{"formula": "vapor-phase ligand metathesis of VOCl3 with AlH(CH3)2 giving VH(O)Cl2 and Al(CH3)2Cl", "xc": "ωB97X-D3(BJ)", "V-H distance (new bond, first product) [Å]": 1.59, "BO_Mayer(V–H) of the new bond in product 1": 0.93, "Hirshfeld charge q(V) in the first product [e]": 0.46, "Al–Cl internuclear separation for the new bond in the second-listed product [Å]": 2.11, "Mayer bond order between the newly bonded Al and Cl atoms in the second product": 1.14, "net charge on Al in the second product from Hirshfeld population analysis [e]": 0.58}